Computed values

Crystal  Case  Theory  Remark  Average Al–ligand bond length [Å]  Minimum first-shell bond length R_min of Al [Å]  Effective coordination number (ECoN) of Al  Maximum Al displacement from the ideal position [Å]  Average Ti–ligand bond length [Å]  Minimum first-shell bond length R_min of Ti [Å]
aluminum-doped TiO2 anatase (2 Al in place of titanium and 1 vacant oxygen site in 8 formula units)  lowest arrangement found, (001) film at 0% biaxial strain, space group P-1  r²SCAN+rVV10  not checked against measurements; the anatase cell is partly reconstructed  1.819  1.778  4.8  0.30  1.931  1.778
rutile-type TiO2 with 2 substitutional Al on the Ti sublattice and 1 vacancy on the O sublattice per 16-formula-unit cell  lowest arrangement found, stress-free, space group Fmm2  r²SCAN+rVV10  not checked against measurements  1.901  1.865  5.9  0.07  1.936  1.753